Calculations on an O atom (bonded to 2 Ga and 2 Zn; 3.88 Å from the defect) at an O vacancy (charge +2; the missing O was bonded to 2 In and 2 Zn; nearest metals In at 2.4 Å, Zn at 2.4 Å, In at 2.4 Å, Zn at 2.5 Å and Zn at 3.2 Å) in InGaZnO₄ quenched into the amorphous state at 270 K ps⁻¹ with HSE06 on r²SCAN geometries (remark: such values missed their lab check; a learned potential made the glass) yield a ¹⁷O quadrupole coupling C_Q (eQV_zz/h) of 2.80 MHz.
Calculations on the V(O)-V(O) associate in ferroelectric orthorhombic hafnium dioxide (minimum-energy configuration at every charge state) with DD-r²SCAN (remark: not checked against measurements) yield a charge-state +1 relaxation volume, Fermi level pinned to the valence band edge of -2.6 Å^3 and a relaxation volume for q = +1, EF at the CBM of -0.8 Å^3.
Calculations on gaseous MoOCl(NEt2) (name: chloro(diethylamido)oxomolybdenum) with ωB97X-D3(BJ) (remark: a ground state's spin is unsure) yield a zero-point energy EZP of 3.916 eV.
With HSE, we obtain for near-interface trivalent silicon (two N back bonds, one O back bond), Si₂N₂O on Si(001) (3.5 Å into the amorphous Si2N2O from interface 1, total charge +1, reaction: among the atoms of Si-H + H on an anion, a step that breaks O-H and forms H-H) (remark: one path at one site in one model; the H2 is bound to the site; not checked against measurements) an initial state (IS) energy with the noninteracting neutral dangling bond, H₂ gas molecule and Si valence-band-edge hole as the reference of -0.63 eV.
Calculations on CH₂CHCH₂* on Mo(321) with rev-vdW-DF2 yield a Bader charge on the adsorbate (net) of -0.67 e, a Δφ on adsorption at 1.11 nm² per adsorbate of -0.29 eV and a largest harmonic frequency of the adsorbed species of 3054 cm⁻¹.
Calculations on a Mgᵢ center in boron nitride (BN) (F-43m) (most stable configuration on the diffusion path) with GGA-PBEsol (remark: not checked against measurements) yield a charge-state +2 relaxation volume, Fermi level pinned to the valence band edge of 14.0 Å^3 and a relaxation volume for q = +2, EF at the CBM of 14.9 Å^3.
Calculations on F on As's site in cubic BAs (F-43m) (charge +1, 1 unpaired electron, F relaxed off the site, no free-carrier scattering, 1e20 defects/cm³) with r²SCAN + T-matrix and Boltzmann transport (remark: this method missed its lab check on dopants that give free carriers; leaves out scattering by the defect's spin or reorientation) yield a lattice thermal conductivity κL at 300 K in the mass-only approximation for defect scattering of 239 W m⁻¹ K⁻¹ and a lattice thermal conductivity at 300 K with defect scattering from force-constant changes only of 88.5 W m⁻¹ K⁻¹.
With HSE06-D3(BJ)//r²SCAN+rVV10, we obtain for the reaction Cl* + H* → HCl(g) (recombinative desorption) at neighbouring atoms of two dimers in one row (Si-Cl and Si-H) on otherwise clean Si(001)-2×1 with one As atom occupying the closest equivalent top site that is not bonded to the site (lateral cell area of 2.36 nm²) (remark: not checked against measurements) a net reaction energy to the desorbed, separated products of 2.75 eV.
Calculations on oxygen interstitial (O_i) in a-In-Ga-Zn-O with In:Ga:Zn = 4:2:3 (charge -1, with O bonded to Zn at 1.93 Å, Ga at 2.08 Å, In at 2.30 Å, In at 2.65 Å) with r²SCAN (remark: a learned potential made the glass) yield a Bader charge of that O of -1.04 e.
With r²SCAN, we obtain for an H atom (of a hydroxyl; nearest O at 0.969 and 2.11 Å; its O has Zn at 1.98 Å (which has 5 O), Ga at 2.11 Å (5 O), Ga at 2.18 Å (5 O)) at interstitial H (charge +1; as a hydroxyl; nearest metals Ga at 2.4 Å, Zn at 2.4 Å, Ga at 2.6 Å, Ga at 3.1 Å and Ga at 3.2 Å) in a-Ga-Zn-O (cation ratio Ga:Zn = 5:1) (remark: such values missed their lab check, which had only other elements; a learned potential made the glass) a NQCC C_Q for ²H of 0.287 MHz and an EFG asymmetry parameter η of 0.04.
With transition-state theory on optB88-vdW//r²SCAN+rVV10, we obtain for the reaction N-H* + Hf(NMe2)4 → N-Hf(NMe2)3* + HNMe2 (Hf(NMe2)4 = tetrakis(dimethylamido)hafnium) at a full inhibitor layer of butanal (bound by butanal → C4H8O*; 0.9 per nm²) on a-Si₃N₄ slab terminated by NH₂ (4.3 nm⁻²) and NH (4.3 nm⁻²) (surface cell area 1.16 nm², p = 10 Pa) (remark: not checked against measurements; its edge-sharing tetrahedra may be unusually reactive; one patch of a glass that a learned potential made; the slab has a lower form; with estimated vibrations) an activation energy of the reaction from the adsorbed state, from the local Arrhenius slope at 250 °C of 0.27 eV, a log k (base 10, k in s⁻¹) for the surface reaction from the adsorbed state at 250 °C of 10.5, a log10 of the back-reaction rate constant in s⁻¹ at 250 °C of 11.9 and a log10 of the reactive sticking probability at 250 °C of -2.2.
Calculations on the reaction O-[C4H12NSi]* + MoO2Br2 → O-MoOBr2(O[C4H12NSi])* at a full inhibitor layer of bis(dimethylamino)dimethylsilane (bound by SiMe2(NMe2)2 + H* → SiC4H12N* + C2H7N; 1.8 per nm²), less one molecule per cell, on amorphous Al2O3 with 7.2 OH per nm² (1.11 nm² cell) with optB88-vdW//r²SCAN+rVV10 (remark: not checked against measurements; an unconfirmed saddle; one patch of a glass that a learned potential made; other bonds change too; the slab has a lower form) yield an energy of the transition state with respect to the separated reactants of -0.12 eV and an Ea from the adsorbed state of 1.36 eV.
With harmonic transition-state theory on optB88-vdW//rev-vdW-DF2, we obtain for *SiCl₂I → *SiClI + *Cl on the Ni/Si-terminated NiSi(111) facet (remark: the same calculation in rev-vdW-DF2 missed its lab check on barriers; the surface itself rearranges; a bond is so stretched that an adsorbate may be little more than its pieces) a log10(k_rev/s⁻¹) at 300 °C, per site at unit coverages of 5.5.
Calculations on YAu (Cmcm) (r2SCAN-relaxed structure, a < c < b) with LAK + Boltzmann transport with a constant mean free path (remark: the same calculation in r2SCAN missed its lab check; the mean Hall coefficient's sign depends on the scattering that is assumed) yield an ordinary Hall coefficient R0 at 295 K in a weak field parallel to a (negative for electron-like carriers) of -1.47 ×10⁻¹⁰ m³/C, a weak-field ordinary Hall coefficient at 295 K with the magnetic field along the b axis of 0.335 ×10⁻¹⁰ m³/C, a low-field ordinary RH (295 K, H ∥ c) of 1.81 ×10⁻¹⁰ m³/C and a low-field ordinary Hall constant at 295 K, averaged over field directions (positive if hole-like) of 0.227 ×10⁻¹⁰ m³/C.
Calculations on oxygen-deficient m-Hf₀.₅Zr₀.₅O₂, S.G. P21/c, 1.56% of the oxygen sublattice vacant without charge compensation (film constrained in plane to the (001) net of the polar phase, biaxially strained by +2%, own lowest-energy orientation, alloy modeled by one Hf₁₆Zr₁₆O₆₃ SQS) with r²SCAN+rVV10 yield a mass density of 7.931 g/cm3 and an effective polar phonon wavenumber of 352 cm⁻¹.
With r²SCAN ΔSCF on r²SCAN+rVV10 geometries, we obtain for a Cl atom (in Cl3Ti; bonded to Ti; accepting an H bond from N; Cl-Ti 2.31 Å; one of 2 alike) of the adsorbed product of the step N-H* + TiCl4 → N-TiCl3* + HCl on TiN(111), with a full layer of NH in the places of the next N (coverage 1.08 per nm²) (remark: not checked against measurements; an idealized termination; the product may have lower forms) a ΔBE(Cl 2p3/2) vs. Cl bonded to Ti in TiCl₄(g) (adsorbate-free surface work function Φ added) of -5.67 eV, a Cl 2p3/2 BE shift, initial-state part (adsorbate-free surface WF added, reference: Cl bonded to Ti in gas-phase TiCl₄) of -3.72 eV and a final-state term of ΔBE(Cl 2p3/2) vs. Cl bonded to Ti in gas-phase TiCl₄, after adding the work function Φ of the adsorbate-free surface of -1.95 eV.
Calculations on CH₂C(CH₂)NH adsorbed on δ-Ni₂Si(100) (b < a < c setting) with Ni termination with rev-vdW-DF2 yield a shortest C-Ni distance (adsorbate C, surface Ni) of 2.03 Å, a shortest N-Ni distance (adsorbate N, surface Ni) of 1.90 Å, a longest C-H bond length in the adsorbate of 1.10 Å, a longest C-C bond length in the adsorbate of 1.47 Å, a C-N bond length of the adsorbed species of 1.38 Å and a N-H bond length of the adsorbed species of 1.03 Å.
Calculations on the gas-phase reaction Ti(OEt)4 + SiH4 → TiH(OEt)3 + SiH3(OEt) with PBE0-D3(BJ) (remark: not checked against measurements) yield a ΔrH(298 K) of 68.2 kJ/mol and a reaction entropy at 298 K and 1 bar of 30 J/(mol K).
Calculations on the elementary step IrH(PF₃)* → IrH* + PF₃* on IrAl(110) with mixed Al/Ir termination with rev-vdW-DF2 (remark: this method missed its lab check; only an estimate, as no saddle converged) yield an activation energy from the adsorbed reactant of 1.05 eV.
With PBEsol on r²SCAN geometries, we obtain for Mg on Ti's site in TiSi2 (Fddd) (remark: not checked against measurements) an E_sol(Mg), μ_Mg = E_bulk(Mg), μ_Ti = E_bulk(Ti) of 3.07 eV.
Calculations on an Ag(Si) center in zinc-blende GeSi (F-43m) with r²SCAN (remark: the spin is unsure) yield a no. of unpaired e⁻ (charge +1) of 0.0, a no. of unpaired e⁻ (charge 0) of 1, a no. of unpaired e⁻ (charge -1) of 0.0, a no. of unpaired e⁻ (charge -2) of 1, an Ag local moment for q = 0 (PAW sphere) of 0.11 Bohr magnetons and an Ag local moment for q = -2 (PAW sphere) of 0.12 Bohr magnetons.
Calculations on an O atom (neighbours Ga at 1.92 Å (which has 4 O), Ga at 1.93 Å (4 O), In at 2.14 Å (5 O); 2.51 Å from the defect) at an O vacancy (charge +2; the missing O was bonded to 1 In and 3 Ga; nearest metals Ga at 2.2 Å, In at 2.3 Å, Ga at 2.5 Å, Ga at 2.6 Å and Ga at 3.0 Å) in amorphous In-Ga-Zn-O (In:Ga:Zn = 1:3:2) with LAK ΔSCF on r²SCAN geometries (remark: not checked against measurements; a learned potential made the glass; without the cell's charged background, about 0.2 eV higher per unit of positive charge) yield a XPS chemical shift ΔEb of the O 1s level relative to its mean in the defect-free film of 0.69 eV.
Calculations on a Ni(Si) center in elemental silicon (Si) (spin magnetic moments of 1 and 0 μB in charge states +1 and 0, respectively) with HISS (remark: the spin is unsure; a lower electronic state was found; the carrier changes its orbital on the way; such barriers missed their lab check, and real ones can be far lower) yield a Marcus barrier for valence-band hole capture by the 0 charge state of 0.00 eV.
Calculations on SiF₄ in the solid state (molecular crystal, I-43m, Z = 1 per primitive cell, hypothetical packing taken from the Ge analogue) with PBE0-D4//rev-vdW-DF2 (remark: the same calculation in rev-vdW-DF2 missed its lab check on differences between like compounds) yield a magnitude of the static lattice energy (vibrations neglected) of 39.0 kJ/mol, a Δ_subH at 298 K of 34.1 kJ/mol and a dispersion component (D4) of the static energy of sublimation of 30.3 kJ/mol.
Calculations on Si3Ge (P-4m2) with In on 1.56% of the Ge sites (1.9×10²⁰ cm⁻³) (ordered alloy, periodic array of neutral dopants, at the undoped r2SCAN lattice) with r²SCAN (remark: not checked against measurements) yield a change in the hole Fermi energy due to spin-orbit coupling (measured down from the valence band edge, rigid-band undoped host, same hole count) of 0.035 eV.
With r²SCAN+rVV10, we obtain for GaMe3 adsorbed on bare β-Mo2N(001) (molecular adsorption, coverage 0.69 nm⁻²) (remark: this method missed its lab check; the surface is metastable, as it has a lower form) a ΔE_ads (negative means binding) of -2.41 eV.
With transition-state theory on rev-vdW-DF2//r²SCAN+rVV10 (no better than guessing on published processes), we obtain for the initial uptake of HfI4 with no inhibitor on bare cubic TaN(100), distorted versus amorphous SiO2 with 4.1 OH per nm² (precursor pressure at the surface 10 Pa) (remark: this method missed its lab check on sticking probabilities; first steps on ideal surfaces, not a film's selectivity; one patch of a glass that a learned potential made; the reference surface relaxed to a lower form; the slab has a lower form; this approach missed its lab check on selectivity; uptake on TaN(100) may be too high) a log10(rate on TaN(100) / rate on SiO₂) at 150 °C of 0.0, a log10(rate on TaN(100) / rate on SiO₂) at 250 °C of 0.0 and a log10(rate on TaN(100) / rate on SiO₂) at 350 °C of 0.2.
Calculations on the C(Si)-B(Si) associate in α-quartz silicon dioxide (P3₂21) (charge 0, C1 symmetry, local vibrational mode: the 3rd highest of 6) with RPBE at r²SCAN's lattice (remark: its lab check passed, but had no case like this) yield a mode frequency (harmonic) of 1304 cm⁻¹.
With r²SCAN, we obtain for a Si vacancy near the interface of HfO2 on Si(001) (0.3 Å into the Si from interface 1, the upper (001) face of Si against HfO2, at a site bonded to 2 O + 2 Si) (remark: one site in one model; a metastable level in HSE06; includes a wider rearrangement of the stack; not converged with the cell's size; the same calculation in HSE06 missed its lab check) a (-1/-2) charge transition level above the Si VBM of 0.59 eV.
With r²SCAN + T-matrix and Boltzmann transport, we obtain for a Nb(C) center in 3C-carborundum (F-43m) (off-centre Nb configuration with q = +1, phonon–electron scattering omitted) (remark: this method missed its lab check on dopants that give free carriers; the defect's scattering is probably a little low; may not be converged in the phonon mesh; rough, as it's largely extrapolated to long waves) a kL (300 K, defect conc. 1e21 cm⁻³) of 58.0 W m⁻¹ K⁻¹.
Calculations on SiH₂Cl₂ on Si-terminated NbSi₂(10-12) with 5.2 I atoms per nm² preadsorbed (lateral cell area: 1.53 nm²) with optB88-vdW//rev-vdW-DF2 (remark: the same calculation in rev-vdW-DF2 missed its lab check on clean surfaces; the surface itself rearranges) yield a binding energy to the surface (negative if bound) of -0.63 eV.
With PBEsol on r²SCAN geometries, we obtain for lithium replacing zinc at the prismatic stacking fault on the (11-20) plane in zinc(II) oxide (ZnO) (P6₃mc) (displacement vector 1/2[1-101], charge state -1) (remark: not checked against measurements) an E_seg at the site nearest the fault plane, negative for binding of -0.029 eV.